Computed values

monoclinic Au4 In1 Sb1 (Cm, no. 8)
functional: r²SCAN
product of resistivity and electron mean free path along the least favourable axis: 48.5 ×10⁻¹⁶ Ω m²

orthorhombic Ca3 Ga2 Zn2 (Pbcm, no. 57)
functional: r²SCAN
product of resistivity and electron mean free path along the least favourable axis: 68.0 ×10⁻¹⁶ Ω m²

tetragonal Au1 Pd6 Sc1 (P4/mmm, no. 123)
functional: r²SCAN
product of resistivity and electron mean free path along the least favourable axis: 11.9 ×10⁻¹⁶ Ω m²

La2CuN (Cmcm)
functional: r²SCAN
product of resistivity and electron mean free path along the least favourable axis: 76.9 ×10⁻¹⁶ Ω m²

monoclinic Co1 Mo1 Ni4 (C2/m, no. 12)
functional: r²SCAN
product of resistivity and electron mean free path along the least favourable axis: 20.8 ×10⁻¹⁶ Ω m²
current spin polarisation P: -14 %

BaScP (P4/nmm)
functional: r2SCAN+rVV10
product of resistivity and electron mean free path along the least favourable axis: 56.1 ×10⁻¹⁶ Ω m²
current spin polarisation P: 10 %

trigonal Be8 Mo3 Re1 (P3m1, no. 156)
functional: r²SCAN
product of resistivity and electron mean free path along the least favourable axis: 19.8 ×10⁻¹⁶ Ω m²

rhombohedral Bi1 Sb2 Sn4 (R-3m, no. 166)
functional: r2SCAN+rVV10
product of resistivity and electron mean free path along the least favourable axis: 23.6 ×10⁻¹⁶ Ω m²

HfTi2Nb (P4/mmm)
functional: r²SCAN
product of resistivity and electron mean free path along the least favourable axis: 17.0 ×10⁻¹⁶ Ω m²

orthorhombic Ag3 Au2 Sr8 (Cmmm, no. 65)
functional: r²SCAN
product of resistivity and electron mean free path along the least favourable axis: 41.4 ×10⁻¹⁶ Ω m²

MnFePt2 (P4/mmm)
functional: r²SCAN
product of resistivity and electron mean free path along the least favourable axis: 17.6 ×10⁻¹⁶ Ω m²
current spin polarisation P: 0.0 %

trigonal O1 Zr2 (P312, no. 149)
functional: r²SCAN
product of resistivity and electron mean free path along the least favourable axis: 62.2 ×10⁻¹⁶ Ω m²